Simulation summary

Q: What does WC give for PbSrNb2O6 in P4/mmm (+2.4% (001) biaxial strain)?
A: The D(E) averaged from about 0.2 eV below to about 0.2 eV above EF is 0.321 states/eV per atom.

Task: estimate the PBE result for bcc technetium.
Answer: D(E) averaged from about 0.2 eV below to about 0.2 eV above EF 1.436 states/eV per atom, mean carrier speed at the Fermi energy 5.718 10⁵ m/s and E − E_fcc 183.6 meV/atom

Q: What does PBE give for fluorite-type cobalt disilicide?
A: The D(E) averaged from about 0.2 eV below to about 0.2 eV above EF is 0.350 states/eV per atom and the mean carrier speed at the Fermi energy is 7.363 10⁵ m/s.

Task: estimate the PBEsol result for TaNbN in P31m.
Answer: D(E) averaged from about 0.2 eV below to about 0.2 eV above EF 0.362 states/eV per atom

Task: estimate the rSCAN result for MgGaCH in P4/mmm.
Answer: D(E) averaged from about 0.2 eV below to about 0.2 eV above EF 0.112 states/eV per atom

Task: estimate the PBEsol result for Co3Ni3Sb2 in P4mm.
Answer: D(E) averaged from about 0.2 eV below to about 0.2 eV above EF 0.748 states/eV per atom, spin polarisation in the vicinity of the Fermi level -23.67 % and highest spin magnetic moment among all atomic sites 0.546 μ_B

Task: estimate the RPBE result for ZrSi3C2Ge2 in P3m1.
Answer: D(E) averaged from about 0.2 eV below to about 0.2 eV above EF 0.309 states/eV per atom

Task: estimate the PBEsol result for VNbO4 in Cmmm (+3.6% biaxial strain in the (001) plane, other dimensions held).
Answer: D(E) averaged from about 0.2 eV below to about 0.2 eV above EF 0.524 states/eV per atom, spin polarisation in the vicinity of the Fermi level 80.31 %, highest spin magnetic moment among all atomic sites 1.543 μ_B, strain energy 39.09 meV/atom and direction-averaged in-plane stress σip (positive for tension) 15.13 GPa